First-principles data

Task: estimate the r2SCAN+rVV10 result for SrSiN$_2$ (space group P2$_1$/c, #14).
Answer: density 4.38 g/cm³, energy above competing phases -93 meV/atom and cohesive energy 5.55 eV/atom

Task: estimate the HSE06+D3 result for W$_3$B$_2$S$_9$ (space group P$\bar{6}$2m, #189).
Answer: volume 16.9 Å³ per atom

Q: What does SCAN give for Na$_3$InN$_2$ (space group Ia$\bar{3}$, #206)?
A: The magnetic moment is 0.00 μB per atom.

Task: estimate the r²SCAN result for the (0001) facet of nickel nitride (Ni$_3$N) (space group P6$_3$22, #182) (spin polarisation off).
Answer: work function 5.40 eV

Q: What does r2SCAN+rVV10 give for TlHo2(AsO4)3 (space group C2/c)?
A: The bulk modulus is 164 GPa.

Q: What does r²SCAN give for Ba$_2$IrO$_4$ (space group C2, #5)?
A: The bulk modulus is 88 GPa.

Q: What does r²SCAN give for SrLa3Sc2Mg2Ge4H3 (space group P4/nmm)?
A: The shear modulus is 46 GPa and the Young's modulus is 111 GPa.

Task: estimate the r2SCAN+rVV10 result for Mg9Sb2AsN3 (space group Cmmm).
Answer: density 4.06 g/cm³, energy above competing phases 5 meV/atom and cohesive energy 3.45 eV/atom